formula, case, method, p contribution to the site's PAW-sphere spin magnetisation [electrons]
alpha-quartz germanium dioxide, "N_O-Y_Ge complex, charge 0, spin 1, about C1 symmetry, nucleus: N with 1 Ge at 1.87 Å and 1 Y at 2.56 Å, part of the defect and with the most spin", HSE06, 1.196
cubic yttrium oxide, "Ca_Y-Ge_Y complex, charge +2, spin 1, on the Y site with 6 O at a mean 2.28 Å and the Y site with 6 O at a mean 2.28 Å, about C1 symmetry, nucleus: O with 4 Y at 2.21 to 2.37 Å, 6.49 Å from the atom with the most spin", HSE06, 0.079